{"compound": "triclinic CuLaSrSe3", "space_group": "P-1, no. 2", "system": "neutral vacant Cu site, supercell size: 36 atoms, reference: pure elements", "method": "MACE-MPA-0 (machine-learned potential)", "E_form [eV]": 0.2}
{"compound": "tetragonal PdCuLaSb2", "space_group": "P4/nmm, no. 129", "system": "neutral vacant Sb site (4-fold site), supercell size: 40 atoms, reference: pure elements", "method": "PBEsol", "E_form [eV]": 0.8}
{"compound": "rhombohedral AcNaTe2", "space_group": "R-3m, no. 166", "system": "neutral native Ac interstitial, supercell size: 28 atoms, reference: pure elements", "method": "MACE-MPA-0 (machine-learned potential)", "remark": "doubtful: a label or description may not fit the structure that was computed", "E_form [eV]": 0.5}
{"compound": "monoclinic Al3InMg2O8", "space_group": "C2/m, no. 12", "system": "neutral vacant O site (next to 1 Al), supercell size: 28 atoms, reference: pure elements", "method": "r2SCAN", "E_form [eV]": 5.7}